DFT results

formula  space group  system  theory  remark  result
orthorhombic Cr₂BiYO₈  F222, no. 22  -  r2SCAN+U  -  largest atomic magnetic moment 0.83 μB; saturation magnetization 0.14 T; energy advantage of parallel spin alignment over the best alternative arrangement 7 meV per magnetic atom
tetragonal MoNb₅  P4/mmm, no. 123  -  r2SCAN+rVV10, for the best-conducting or the mean polarisation  above a zero of ε1 at 3.58 eV that is too damped to count  lowest plasmon energy (best-conducting or mean polarization) 10.88 eV
monoclinic CuBSeS  Cc, no. 9  -  derived from AMSET without the carriers' screening of phonons (r2SCAN's bands fitted to HSE06's, with spin-orbit coupling), and from the phonons' Boltzmann equation (r2SCAN)  -  n-type zT_max at 600 K with κ_lat extrapolated from 300 K 0.205
MnFeGa  P63/mmc  -  time-dependent r2SCAN  -  main EELS peak energy (TDDFT) 19.5 eV
tetragonal ZnRu₅V₄  P4/mmm, no. 123  -  r²SCAN  the magnetic order is undecided  largest atomic magnetic moment 0.58 μB; saturation magnetization 0.13 T; absolute DOS spin polarization at E_F 58 %; energy advantage of parallel spin alignment over the best alternative arrangement 0.0 meV per magnetic atom
monoclinic GaMg₂SbN₄  Pc, no. 7  -  DD-r2SCANH with spin-orbit coupling  -  calculated band gap 3.52 eV
triclinic Cr₅P₄O₁₆  P1̄, no. 2  -  r2SCAN+U  -  calculated lowest direct bandgap 1.34 eV
triclinic CoAgF₆  P1̄, no. 2  temperature: 550  Boltzmann equation in r2SCAN+U  without scattering by spins  directionally averaged κ_L at 550 K (BTE, r2SCAN+U) 2.09 W m⁻¹ K⁻¹; lattice thermal conductivity along the least conductive direction at 550 K (BTE, r2SCAN+U) 0.98 W m⁻¹ K⁻¹; ratio of maximum to minimum directional lattice thermal conductivity at 550 K from the Boltzmann transport equation with r2SCAN+U 3.08
tetragonal Sc₅GeTe₄  I4/m, no. 87  -  r²SCAN  -  formation energy per atom -1.27 eV per atom
tetragonal Cr₅B₃  I4/mcm, no. 140  -  r2SCAN, from the Fermi surface  -  direction-averaged plasma frequency 4.39 eV
Ta6O  C2/m  (001) surface  r²SCAN  -  surface energy σ 2.40 J/m^2
Ag2CdSiSe3S  P1  (011) surface  r²SCAN  -  surface energy σ 0.33 J/m^2